First-principles data

PET-OMat-S (machine-learned potential) gives orthorhombic Co2P (001) (6.5 Å film) a surface energy per unit area of 1.8 J/m^2.
DFT-PBEsol gives Cs replacing Ba (Cs_Ba) in tetragonal HgBa2CuO4 (P4/mmm, no. 123) (1 in 8) a lattice parameter a of 3.841 Å, a cell parameter along the c axis of 9.701 Å, an average nearest-neighbor distance at the 8-coordinate dopant site of 3.010 Å and a relative change in volume per atom of 0.070 %.
DFT (LDA) predicts that a sheet of PbBr2 (Pnma) (1 layer) has an IP of 7.2 eV.
PET-OMat-S (machine-learned potential) gives orthorhombic PtSi (001) (Pnma, no. 62) (8.9 Å film) a surface energy per unit area of 1.4 J/m^2.